r²SCAN gives an O vacancy near the interface of SiO2 on the polar faces of Al0.25Ga0.75N (5.9 Å into the amorphous SiO2 from interface 1, the metal face, (0001), of Al0.25Ga0.75N against SiO2, total charge 0, reaction: among the atoms of Si-Si + H2, a step that breaks H-H and forms Si-H and Si-H) (remark: one path at one site in one model; a more direct path may be much lower; may include a change elsewhere in the stack; not checked against measurements) an E_a,rev of 4.43 eV. HSE06 on r²SCAN geometries predicts that an O atom (bonded to 2 In and 1 Ga; 3.11 Å from the defect) at an O vacancy holding one H (charge +1; as H on metal; the missing O was bonded to 3 In and 1 Ga; nearest metals Ga at 1.8 Å, In at 2.2 Å, In at 2.5 Å, In at 2.8 Å and In at 3.6 Å) in amorphous In-Ga-Zn oxide (In:Ga:Zn = 10:1:1) (remark: such values missed their lab check; a learned potential made the glass; the structure isn't a minimum in HSE06) has a ¹⁷O C_Q of 5.09 MHz.